compound	case	method	remark	²⁷Al isotropic hyperfine coupling constant [MHz]	²⁷Al dipolar hyperfine coupling b (A∥ = a_iso + 2b) [MHz]
α-aluminium oxide	gold substitutional on aluminum, charge 0, spin 1, about C3 symmetry, nucleus: Al with 6 O at 1.86 to 2.00 Å, 2.74 Å from the atom with the most spin	r2SCAN on HSE06 geometries	the isotropic part lacks core polarization	-4.56	0.49
aluminium nitride (AlN)	oxygen substitutional on nitrogen next to a zirconium substitutional on aluminum, charge +1, spin 1/2, about Cs symmetry, nucleus: Al with 4 N at 1.86 to 1.90 Å, 3.19 Å from the atom with the most spin, mean of 2 alike	HSE	the isotropic part lacks core polarization	15.1	1.18